OFR2 run on orthorhombic TaWRuNi₅ (space group Amm2, orthorhombic) finished: mean density of states in a window of roughly ±0.2 eV centred on EF = 0.659 states/eV per atom
r2SCAN run on orthorhombic Ta₃Ti₂W₃ (space group Immm, orthorhombic), uniaxial strain ε = +1.6% along [001] finished: mean density of states in a window of roughly ±0.2 eV centred on EF = 0.965 states/eV per atom, strain-induced change in total energy = 2.543 meV atom⁻¹, uniaxial tensile stress (negative in compression) = 3.082 GPa
r2SCAN run on tetragonal ruthenium(IV) oxide (space group P4₂/mnm, tetragonal), (001) biaxial strain, ε = -3% finished: mean density of states in a window of roughly ±0.2 eV centred on EF = 0.465 states/eV per atom, strain-induced change in total energy = 28.41 meV atom⁻¹, mean in-plane stress σ∥ (positive = tensile) = -15.12 GPa
PBEsol run on B8 beryllium telluride finished: mean density of states in a window of roughly ±0.2 eV centred on EF = 0.162 states/eV per atom, ⟨vF⟩ = 5.847 10⁵ m/s